Simulation summary

formula & system & method & remark & result \\
\hline
Si2H6 adsorbed on Ru(0001) precovered with 11.8 Si per nm² & 1.02 nm² cell & r2SCAN+rVV10//rev-vdW-DF2 & the same calculation in rev-vdW-DF2 missed its lab check on clean surfaces; the layer has a lower arrangement that the search missed & adsorption energy (negative if bound) -0.39 eV \\
tricarbonyl(1,3-cyclohexadiene)ruthenium adsorbed on Si(100)-(2×1), with one Cl on each dimer atom & coverage 0.85 per nm², intact & rev-vdW-DF2//r2SCAN+rVV10 & not checked against measurements & adsorption energy (negative if bound) -0.41 eV \\
vinyltrimethylsilane adsorbed on bare Cu(111) & not dissociated, surface concentration 1.14E14 cm-2 & rev-vdW-DF2 & the same calculation in r2SCAN+rVV10 missed its lab check & adsorption energy (negative if bound) -0.59 eV \\
RuCp2 adsorbed on Al-terminated RuAl(100) & - & optB88-vdW//rev-vdW-DF2 & the same calculation in rev-vdW-DF2 missed its lab check & adsorption energy (negative if bound) -0.65 eV; formation energy (against Ru(s), CH4(g) and H2(g)) 11.33 eV \\
H2 on clean Cu2O(111) & not dissociated, surface concentration 0.81E14 cm-2 & HSE06-D3//r2SCAN+rVV10 & distant slab atoms move, so it may depend on the cell's size; the surface is metastable, as it has a lower form & adsorption energy (negative if bound) -0.44 eV \\
O2/a-Al2O3 with 7.2 surface OH groups per nm² & not dissociated, surface concentration 0.90E14 cm-2 & ωB97M-V//r2SCAN+rVV10 & not checked against measurements; one small patch, and a learned potential made the glass; the surface is metastable, as it has a lower form & adsorption energy (negative if bound) -0.20 eV \\
adsorbed CH2CHOH on W(110) & - & optB88-vdW//rev-vdW-DF2 & the same calculation in rev-vdW-DF2 missed its lab check & adsorption energy (negative if bound) -1.86 eV; formation energy (against CH4(g), H2O(g) and H2(g)) 1.05 eV \\
MeSH adsorbed on hydroxylated monoclinic ZrO2(-111), with 4.5 bridging OH per nm² & coverage 0.75 per nm², intact & r2SCAN+rVV10 in VASP & not checked against measurements; at best metastable, as a reacted form is lower in r2SCAN+rVV10 & adsorption energy (negative if bound) -0.89 eV \\